Simulation summary

Hf2Cd (I4/mmm, No. 139)
functional: r²SCAN
phonon-limited resistivity at 300 K along the most conductive direction (r2SCAN): 34.99 micro-ohm cm
ρ_max/ρ_min over crystal directions in r2SCAN: 1.77
r2SCAN electron-phonon resistivity at 77 K in the Ziman approximation: 8.23 micro-ohm cm
r2SCAN relative temperature coefficient of the electron-phonon resistivity, d(ln ρ)/dT, at 300 K: 0.346 % per K
electron transport lifetime τ_tr at 300 K (Drude model, r2SCAN): 7.1 fs
unscreened plasma frequency ω_p from the r²SCAN functional: 4.10 eV

inverse perovskite La3InN
functional: r²SCAN
phonon-limited resistivity at 300 K along the most conductive direction (r2SCAN): 40.19 micro-ohm cm
ρ_max/ρ_min over crystal directions in r2SCAN: 1
r2SCAN electron-phonon resistivity at 77 K in the Ziman approximation: 6.86 micro-ohm cm
r2SCAN relative temperature coefficient of the electron-phonon resistivity, d(ln ρ)/dT, at 300 K: 0.37 % per K
electron transport lifetime τ_tr at 300 K (Drude model, r2SCAN): 12.8 fs
unscreened plasma frequency ω_p from the r²SCAN functional: 3.08 eV

Mg2RhPd (Fm-3m, No. 225)
functional: r²SCAN
phonon-limited resistivity at 300 K along the most conductive direction (r2SCAN): 3.85 micro-ohm cm
ρ_max/ρ_min over crystal directions in r2SCAN: 1
r2SCAN electron-phonon resistivity at 77 K in the Ziman approximation: 0.62 micro-ohm cm
r2SCAN relative temperature coefficient of the electron-phonon resistivity, d(ln ρ)/dT, at 300 K: 0.36 % per K
electron transport lifetime τ_tr at 300 K (Drude model, r2SCAN): 39.0 fs
unscreened plasma frequency ω_p from the r²SCAN functional: 5.71 eV

Li2SrCu2As2 (R-3m, No. 166)
functional: r²SCAN
phonon-limited resistivity at 300 K along the most conductive direction (r2SCAN): 48.37 micro-ohm cm
ρ_max/ρ_min over crystal directions in r2SCAN: 1.73
r2SCAN electron-phonon resistivity at 77 K in the Ziman approximation: 8.68 micro-ohm cm
r2SCAN relative temperature coefficient of the electron-phonon resistivity, d(ln ρ)/dT, at 300 K: 0.37 % per K
electron transport lifetime τ_tr at 300 K (Drude model, r2SCAN): 32.3 fs
unscreened plasma frequency ω_p from the r²SCAN functional: 1.64 eV

LaCo2B2N (I4/mmm, No. 139)
functional: r²SCAN
phonon-limited resistivity at 300 K along the most conductive direction (r2SCAN): 19.60 micro-ohm cm

Li3CoNi3Al7 (R3m)
functional: r²SCAN
phonon-limited resistivity at 300 K along the most conductive direction (r2SCAN): 8.07 micro-ohm cm
ρ_max/ρ_min over crystal directions in r2SCAN: 2.09
r2SCAN electron-phonon resistivity at 77 K in the Ziman approximation: 0.84 micro-ohm cm
r2SCAN relative temperature coefficient of the electron-phonon resistivity, d(ln ρ)/dT, at 300 K: 0.415 % per K
electron transport lifetime τ_tr at 300 K (Drude model, r2SCAN): 19.9 fs
unscreened plasma frequency ω_p from the r²SCAN functional: 5.02 eV

SrNiSi3 (I4mm, No. 107)
functional: r²SCAN
phonon-limited resistivity at 300 K along the most conductive direction (r2SCAN): 16.72 micro-ohm cm
ρ_max/ρ_min over crystal directions in r2SCAN: 1.9
ρ_ph(77 K) from Ziman's resistivity formula: 2.07 micro-ohm cm
r2SCAN relative temperature coefficient of the electron-phonon resistivity, d(ln ρ)/dT, at 300 K: 0.39 % per K
electron transport lifetime τ_tr at 300 K (Drude model, r2SCAN): 10.4 fs
unscreened plasma frequency ω_p from the r²SCAN functional: 4.86 eV

TaGaAl2 (I4/mmm, No. 139)
functional: r²SCAN
phonon-limited resistivity at 300 K along the most conductive direction (r2SCAN): 19.11 micro-ohm cm
ρ_max/ρ_min over crystal directions in r2SCAN: 1.39
r2SCAN electron-phonon resistivity at 77 K in the Ziman approximation: 2.53 micro-ohm cm
r2SCAN relative temperature coefficient of the electron-phonon resistivity, d(ln ρ)/dT, at 300 K: 0.39 % per K
electron momentum relaxation time at 300 K (Drude model): 46.0 fs
unscreened plasma frequency ω_p from the r²SCAN functional: 2.25 eV

LiMg2Ag (Fm-3m, No. 225)
functional: r²SCAN
phonon-limited resistivity at 300 K along the most conductive direction (r2SCAN): 4.75 micro-ohm cm
ρ_max/ρ_min over crystal directions in r2SCAN: 1
ρ_ph(77 K) from Ziman's resistivity formula: 0.65 micro-ohm cm
r2SCAN relative temperature coefficient of the electron-phonon resistivity, d(ln ρ)/dT, at 300 K: 0.38 % per K
electron transport lifetime τ_tr at 300 K (Drude model, r2SCAN): 17.4 fs
unscreened plasma frequency ω_p from the r²SCAN functional: 7.68 eV

SrPd2Zn2 (I4/mmm, No. 139)
functional: r²SCAN
phonon-limited resistivity at 300 K along the most conductive direction (r2SCAN): 8.91 micro-ohm cm
ρ_max/ρ_min over crystal directions in r2SCAN: 3.41
r2SCAN electron-phonon resistivity at 77 K in the Ziman approximation: 2.35 micro-ohm cm
r2SCAN relative temperature coefficient of the electron-phonon resistivity, d(ln ρ)/dT, at 300 K: 0.347 % per K
electron transport lifetime τ_tr at 300 K (Drude model, r2SCAN): 19.3 fs
unscreened plasma frequency ω_p from the r²SCAN functional: 4.66 eV

KCu2Se2 (I4/mmm, No. 139)
functional: r²SCAN
phonon-limited resistivity at 300 K along the most conductive direction (r2SCAN): 34.14 micro-ohm cm
ρ_max/ρ_min over crystal directions in r2SCAN: 7.28
ρ_ph(77 K) from Ziman's resistivity formula: 9.51 micro-ohm cm
r2SCAN relative temperature coefficient of the electron-phonon resistivity, d(ln ρ)/dT, at 300 K: 0.348 % per K
electron transport lifetime τ_tr at 300 K (Drude model, r2SCAN): 14.6 fs
unscreened plasma frequency ω_p from the r²SCAN functional: 2.65 eV

La3AlCl3 (Pm-3m, No. 221)
functional: r²SCAN
phonon-limited resistivity at 300 K along the most conductive direction (r2SCAN): 30.14 micro-ohm cm
ρ_max/ρ_min over crystal directions in r2SCAN: 1
r2SCAN electron-phonon resistivity at 77 K in the Ziman approximation: 4.95 micro-ohm cm
r2SCAN relative temperature coefficient of the electron-phonon resistivity, d(ln ρ)/dT, at 300 K: 0.36 % per K
electron transport lifetime τ_tr at 300 K (Drude model, r2SCAN): 27.2 fs
unscreened plasma frequency ω_p from the r²SCAN functional: 2.44 eV

Th2GeTe (R-3m, No. 166)
functional: r²SCAN
phonon-limited resistivity at 300 K along the most conductive direction (r2SCAN): 23.10 micro-ohm cm
ρ_max/ρ_min over crystal directions in r2SCAN: 2.65
r2SCAN electron-phonon resistivity at 77 K in the Ziman approximation: 5.93 micro-ohm cm
r2SCAN relative temperature coefficient of the electron-phonon resistivity, d(ln ρ)/dT, at 300 K: 0.346 % per K
electron transport lifetime τ_tr at 300 K (Drude model, r2SCAN): 16.5 fs
unscreened plasma frequency ω_p from the r²SCAN functional: 3.19 eV

YPdPt2 (P4/mmm, No. 123)
functional: r²SCAN
phonon-limited resistivity at 300 K along the most conductive direction (r2SCAN): 11.91 micro-ohm cm
ρ_max/ρ_min over crystal directions in r2SCAN: 1.26
r2SCAN electron-phonon resistivity at 77 K in the Ziman approximation: 2.49 micro-ohm cm
r2SCAN relative temperature coefficient of the electron-phonon resistivity, d(ln ρ)/dT, at 300 K: 0.35 % per K
electron momentum relaxation time at 300 K (Drude model): 15.6 fs
unscreened plasma frequency ω_p from the r²SCAN functional: 4.95 eV

ZrTi3As2 (I4/mmm)
functional: r²SCAN
phonon-limited resistivity at 300 K along the most conductive direction (r2SCAN): 20.84 micro-ohm cm
ρ_max/ρ_min over crystal directions in r2SCAN: 5.34
r2SCAN electron-phonon resistivity at 77 K in the Ziman approximation: 3.16 micro-ohm cm
r2SCAN relative temperature coefficient of the electron-phonon resistivity, d(ln ρ)/dT, at 300 K: 0.387 % per K
electron transport lifetime τ_tr at 300 K (Drude model, r2SCAN): 14.7 fs
unscreened plasma frequency ω_p from the r²SCAN functional: 3.42 eV

V2ReTc (Fm-3m, No. 225)
functional: r²SCAN
phonon-limited resistivity at 300 K along the most conductive direction (r2SCAN): 8.08 micro-ohm cm
ρ_max/ρ_min over crystal directions in r2SCAN: 1
r2SCAN electron-phonon resistivity at 77 K in the Ziman approximation: 0.75 micro-ohm cm
r2SCAN relative temperature coefficient of the electron-phonon resistivity, d(ln ρ)/dT, at 300 K: 0.396 % per K
electron momentum relaxation time at 300 K (Drude model): 24.5 fs
unscreened plasma frequency ω_p from the r²SCAN functional: 4.97 eV

Sc2TcAu (Fm-3m, No. 225)
functional: r²SCAN
phonon-limited resistivity at 300 K along the most conductive direction (r2SCAN): 7.03 micro-ohm cm
ρ_max/ρ_min over crystal directions in r2SCAN: 1
r2SCAN electron-phonon resistivity at 77 K in the Ziman approximation: 0.98 micro-ohm cm
r2SCAN relative temperature coefficient of the electron-phonon resistivity, d(ln ρ)/dT, at 300 K: 0.372 % per K
electron transport lifetime τ_tr at 300 K (Drude model, r2SCAN): 45.7 fs
unscreened plasma frequency ω_p from the r²SCAN functional: 3.90 eV

Hf3Pb (I4/mmm, No. 139)
functional: r²SCAN
phonon-limited resistivity at 300 K along the most conductive direction (r2SCAN): 35.46 micro-ohm cm

Y2BiPo (R-3m, No. 166)
functional: r²SCAN
phonon-limited resistivity at 300 K along the most conductive direction (r2SCAN): 29.31 micro-ohm cm
ρ_max/ρ_min over crystal directions in r2SCAN: 1.19
r2SCAN electron-phonon resistivity at 77 K in the Ziman approximation: 6.20 micro-ohm cm
r2SCAN relative temperature coefficient of the electron-phonon resistivity, d(ln ρ)/dT, at 300 K: 0.346 % per K
electron momentum relaxation time at 300 K (Drude model): 9.8 fs
unscreened plasma frequency ω_p from the r²SCAN functional: 4.02 eV

LaBi3 (Pm-3m)
functional: r²SCAN
phonon-limited resistivity at 300 K along the most conductive direction (r2SCAN): 34.80 micro-ohm cm

HfZnAl2 (P3121, No. 152)
functional: r²SCAN
phonon-limited resistivity at 300 K along the most conductive direction (r2SCAN): 7.78 micro-ohm cm
ρ_max/ρ_min over crystal directions in r2SCAN: 1
r2SCAN electron-phonon resistivity at 77 K in the Ziman approximation: 0.97 micro-ohm cm
r2SCAN relative temperature coefficient of the electron-phonon resistivity, d(ln ρ)/dT, at 300 K: 0.383 % per K
electron transport lifetime τ_tr at 300 K (Drude model, r2SCAN): 22.6 fs
unscreened plasma frequency ω_p from the r²SCAN functional: 5.27 eV

La3Ta2N6 (I4/mmm, No. 139)
functional: r²SCAN
phonon-limited resistivity at 300 K along the most conductive direction (r2SCAN): 34.30 micro-ohm cm

CoNiSi4 (R-3m, No. 166)
functional: r²SCAN
phonon-limited resistivity at 300 K along the most conductive direction (r2SCAN): 6.51 micro-ohm cm
ρ_max/ρ_min over crystal directions in r2SCAN: 1.04
r2SCAN electron-phonon resistivity at 77 K in the Ziman approximation: 0.52 micro-ohm cm
phonon-limited (1/ρ)(dρ/dT) at T = 300 K: 0.428 % per K
electron transport lifetime τ_tr at 300 K (Drude model, r2SCAN): 22.1 fs
unscreened plasma frequency ω_p from the r²SCAN functional: 5.81 eV

LaYON (R3m, No. 160)
functional: r²SCAN
phonon-limited resistivity at 300 K along the most conductive direction (r2SCAN): 31.63 micro-ohm cm
ρ_max/ρ_min over crystal directions in r2SCAN: 1.5
r2SCAN electron-phonon resistivity at 77 K in the Ziman approximation: 4.49 micro-ohm cm
phonon-limited (1/ρ)(dρ/dT) at T = 300 K: 0.39 % per K
electron transport lifetime τ_tr at 300 K (Drude model, r2SCAN): 6.0 fs
unscreened plasma frequency ω_p from the r²SCAN functional: 4.81 eV

La2Ni2I (P21/m)
functional: r²SCAN
phonon-limited resistivity at 300 K along the most conductive direction (r2SCAN): 98.81 micro-ohm cm
ρ_max/ρ_min over crystal directions in r2SCAN: 6.72
r2SCAN electron-phonon resistivity at 77 K in the Ziman approximation: 29.95 micro-ohm cm
r2SCAN relative temperature coefficient of the electron-phonon resistivity, d(ln ρ)/dT, at 300 K: 0.348 % per K
electron transport lifetime τ_tr at 300 K (Drude model, r2SCAN): 9.7 fs
unscreened plasma frequency ω_p from the r²SCAN functional: 1.84 eV

Lu2IrPd (Fm-3m, No. 225)
functional: r²SCAN
phonon-limited resistivity at 300 K along the most conductive direction (r2SCAN): 5.75 micro-ohm cm
ρ_max/ρ_min over crystal directions in r2SCAN: 1
r2SCAN electron-phonon resistivity at 77 K in the Ziman approximation: 1.18 micro-ohm cm
r2SCAN relative temperature coefficient of the electron-phonon resistivity, d(ln ρ)/dT, at 300 K: 0.34 % per K
electron momentum relaxation time at 300 K (Drude model): 24.3 fs
unscreened plasma frequency ω_p from the r²SCAN functional: 5.92 eV

ScNbB4 (P6/mmm, No. 191)
functional: r²SCAN
phonon-limited resistivity at 300 K along the most conductive direction (r2SCAN): 8.30 micro-ohm cm

BaAcPt2Sb2 (P-3m1, No. 164)
functional: r²SCAN
phonon-limited resistivity at 300 K along the most conductive direction (r2SCAN): 19.08 micro-ohm cm
ρ_max/ρ_min over crystal directions in r2SCAN: 84.76
r2SCAN electron-phonon resistivity at 77 K in the Ziman approximation: 5.99 micro-ohm cm
r2SCAN relative temperature coefficient of the electron-phonon resistivity, d(ln ρ)/dT, at 300 K: 0.345 % per K
electron transport lifetime τ_tr at 300 K (Drude model, r2SCAN): 15.3 fs
unscreened plasma frequency ω_p from the r²SCAN functional: 3.35 eV

L10 PtCd
functional: r²SCAN
phonon-limited resistivity at 300 K along the most conductive direction (r2SCAN): 2.70 micro-ohm cm
ρ_max/ρ_min over crystal directions in r2SCAN: 1.68
r2SCAN electron-phonon resistivity at 77 K in the Ziman approximation: 0.78 micro-ohm cm
r2SCAN relative temperature coefficient of the electron-phonon resistivity, d(ln ρ)/dT, at 300 K: 0.344 % per K
electron transport lifetime τ_tr at 300 K (Drude model, r2SCAN): 25.1 fs
unscreened plasma frequency ω_p from the r²SCAN functional: 7.26 eV

ScMgRh4Tl2 (P4/mmm)
functional: r²SCAN
phonon-limited resistivity at 300 K along the most conductive direction (r2SCAN): 9.27 micro-ohm cm
ρ_max/ρ_min over crystal directions in r2SCAN: 1.04
r2SCAN electron-phonon resistivity at 77 K in the Ziman approximation: 1.64 micro-ohm cm
r2SCAN relative temperature coefficient of the electron-phonon resistivity, d(ln ρ)/dT, at 300 K: 0.36 % per K
electron momentum relaxation time at 300 K (Drude model): 41.2 fs
unscreened plasma frequency ω_p from the r²SCAN functional: 3.54 eV

Ni2BeSi (Fm-3m, No. 225)
functional: r²SCAN
phonon-limited resistivity at 300 K along the most conductive direction (r2SCAN): 7.90 micro-ohm cm
ρ_max/ρ_min over crystal directions in r2SCAN: 1
r2SCAN electron-phonon resistivity at 77 K in the Ziman approximation: 1.02 micro-ohm cm
r2SCAN relative temperature coefficient of the electron-phonon resistivity, d(ln ρ)/dT, at 300 K: 0.386 % per K
electron transport lifetime τ_tr at 300 K (Drude model, r2SCAN): 10.6 fs
unscreened plasma frequency ω_p from the r²SCAN functional: 7.64 eV

CaRhH3 (Pm-3m, No. 221)
functional: r²SCAN
phonon-limited resistivity at 300 K along the most conductive direction (r2SCAN): 1.93 micro-ohm cm
ρ_max/ρ_min over crystal directions in r2SCAN: 1
r2SCAN electron-phonon resistivity at 77 K in the Ziman approximation: 0.14 micro-ohm cm
r2SCAN relative temperature coefficient of the electron-phonon resistivity, d(ln ρ)/dT, at 300 K: 0.72 % per K
electron transport lifetime τ_tr at 300 K (Drude model, r2SCAN): 66.2 fs
unscreened plasma frequency ω_p from the r²SCAN functional: 6.19 eV